WRh in Pmma; PET-OMAD-S (machine-learned potential); volume per atom: 14.4 Å3/atom